Relaxed structures from a DFT study of the etch step SF4(g) → F (on 3 La) + SF3 (on 2 La and 1 O), with the surface's La-O formed (SF4 breaking its S-F bond) on bare hexagonal La2O3(0001)

They can include metastable forms, forms that only their symmetry keeps from distorting, and reference structures, such as a clean host or a free molecule. Many lattices were held, and may come from another functional. Learned potentials proposed many of the starting structures, and made any amorphous part.

A slab (4 F, 36 La, 54 O and 1 S atoms), relaxed in r2SCAN+rVV10 with the first 45 atoms held:
95
Lattice="11.7859 0 0 -5.893 10.2069 0 0 0 27.5" pbc="T T F"
O 1.963 1.134 6
O 5.891 1.134 6
O 9.82 1.134 6
O -0.001 4.536 6
O 3.927 4.536 6
O 7.856 4.536 6
O -1.966 7.938 6
O 1.963 7.938 6
O 5.891 7.938 6
La -0.001 2.267 6.603
La 3.928 2.267 6.603
La 7.856 2.267 6.603
La -1.965 5.67 6.603
La 1.963 5.67 6.603
La 5.892 5.67 6.603
La -3.93 9.072 6.603
La -0.001 9.072 6.603
La 3.928 9.072 6.603
O 3.926 0 8.106
O 7.855 0 8.106
O 11.784 0 8.106
O 1.962 3.402 8.106
O 5.891 3.402 8.106
O 9.819 3.402 8.106
O -0.002 6.805 8.106
O 3.926 6.805 8.106
O 7.855 6.805 8.106
La 1.96 1.131 9.585
La 5.888 1.131 9.585
La 9.817 1.131 9.585
La -0.005 4.533 9.585
La 3.924 4.533 9.585
La 7.853 4.533 9.585
La -1.969 7.936 9.585
La 1.96 7.936 9.585
La 5.888 7.936 9.585
O -0.004 2.265 10.241
O 3.924 2.265 10.241
O 7.853 2.265 10.241
O -1.968 5.668 10.241
O 1.96 5.668 10.241
O 5.889 5.668 10.241
O -3.933 9.07 10.241
O -0.004 9.07 10.241
O 3.924 9.07 10.241
O 1.982 1.131 12.03
O 9.799 1.125 12.027
O -0.008 4.539 12.012
O 3.899 4.525 12.027
O 7.882 4.533 12.02
O -1.966 7.927 12.03
O 1.958 7.932 12.035
O 5.885 7.951 12.018
O 5.885 1.13 12.059
La -0.005 2.258 12.698
La 3.926 2.283 12.687
La 7.852 2.286 12.683
La -1.958 5.663 12.682
La 1.948 5.662 12.682
La 5.889 5.664 12.687
La -3.941 9.069 12.679
La -0.007 9.055 12.673
La 3.932 9.07 12.68
O 5.912 3.513 14.082
O 0.008 0.023 14.173
O -1.879 3.346 14.199
O 1.844 3.366 14.196
O -0.001 6.767 14.162
O 3.952 6.783 14.159
O 7.817 6.804 14.162
O -1.986 10.157 14.173
O 1.966 10.186 14.18
La 5.894 1.079 15.6
La 2.088 1.088 15.661
La 9.678 1.095 15.674
La -0.003 4.601 15.679
La 3.946 4.574 15.678
La 7.822 4.56 15.681
La -1.975 7.931 15.663
La 1.958 7.928 15.658
La 5.894 7.958 15.682
O 4.008 2.284 16.066
O 7.767 2.28 16.134
O -1.98 5.679 16.207
O 1.966 5.684 16.222
O -0.006 9.045 16.248
O 3.904 9.061 16.239
O 5.887 5.691 16.304
O -3.915 9.064 16.264
O -0.01 2.169 16.442
F 1.818 2.158 18.029
S 0.012 1.989 18.133
F 10.002 2.106 18.082
F -0.007 3.671 18.16
F 0.03 2.211 19.812

A slab (4 F, 36 La, 54 O and 1 S atoms), relaxed in r2SCAN+rVV10 with the first 45 atoms held:
95
Lattice="11.7859 0 0 -5.893 10.2069 0 0 0 27.5" pbc="T T F"
O 1.963 1.134 6
O 5.891 1.134 6
O 9.82 1.134 6
O -0.001 4.536 6
O 3.927 4.536 6
O 7.856 4.536 6
O -1.966 7.938 6
O 1.963 7.938 6
O 5.891 7.938 6
La -0.001 2.267 6.603
La 3.928 2.267 6.603
La 7.856 2.267 6.603
La -1.965 5.67 6.603
La 1.963 5.67 6.603
La 5.892 5.67 6.603
La -3.93 9.072 6.603
La -0.001 9.072 6.603
La 3.928 9.072 6.603
O 3.926 0 8.106
O 7.855 0 8.106
O 11.784 0 8.106
O 1.962 3.402 8.106
O 5.891 3.402 8.106
O 9.819 3.402 8.106
O -0.002 6.805 8.106
O 3.926 6.805 8.106
O 7.855 6.805 8.106
La 1.96 1.131 9.585
La 5.888 1.131 9.585
La 9.817 1.131 9.585
La -0.005 4.533 9.585
La 3.924 4.533 9.585
La 7.853 4.533 9.585
La -1.969 7.936 9.585
La 1.96 7.936 9.585
La 5.888 7.936 9.585
O -0.004 2.265 10.241
O 3.924 2.265 10.241
O 7.853 2.265 10.241
O -1.968 5.668 10.241
O 1.96 5.668 10.241
O 5.889 5.668 10.241
O -3.933 9.07 10.241
O -0.004 9.07 10.241
O 3.924 9.07 10.241
O 9.813 1.093 12.031
O -0.033 4.563 11.979
O 7.905 4.571 11.982
O -1.979 7.895 11.989
O 1.962 7.948 12.047
O 1.998 1.149 12.068
O 5.876 1.125 12.105
O 3.912 4.494 12.084
O 5.865 7.968 12.056
La -0.011 2.293 12.691
La 3.937 2.26 12.747
La 7.867 2.321 12.656
La -1.948 5.664 12.692
La 1.936 5.654 12.695
La 5.899 5.654 12.717
La -0.053 9.029 12.672
La -3.911 9.068 12.686
La 3.912 9.053 12.659
O 6.226 3.555 14.082
O -2.026 9.915 14.116
O 7.857 0.046 14.219
O -1.89 3.278 14.225
O 1.627 3.508 14.217
O 3.906 6.734 14.196
O 0.015 6.777 14.151
O 7.757 6.859 14.218
O 0.071 0.248 14.314
O 4.038 2.241 15.368
La 6 1.071 15.552
La 9.699 1.083 15.596
La 1.952 7.964 15.635
La 1.994 1.137 15.673
La 7.798 4.519 15.722
La 5.909 7.899 15.728
La -2.004 7.964 15.7
La 0.041 4.616 15.763
La 3.799 4.567 15.799
O -1.98 5.673 16.18
O 3.938 9.061 16.193
O 7.823 2.241 16.317
O 1.913 5.816 16.309
O -0.014 9.083 16.261
O 5.827 5.655 16.37
O -3.945 9.122 16.364
O -0.192 2.141 16.829
F 2.229 3.136 17.11
S -0.059 2.193 18.414
F -0.338 3.804 18.373
F 10.205 1.655 18.555
F -0.171 2.431 20.123
